[r2SCAN+rVV10] (0001)-oriented α-Al2O3 with its surface hydroxylated to 15.3 bridging OH per nm², Nb atom (bonded to 5 Cl, and to O of the surface) of intact adsorbed NbCl5, coverage 0.73 per nm² (remark: a bond of the surface opens): shortest Nb–Cl bond length = 2.32 Å, d_max(Nb–Cl) = 2.40 Å, distance from adsorbate Nb to the bonded surface O atom = 2.05 Å, z − z(top heavy atom of the adsorbate-free surface) = 2.8 Å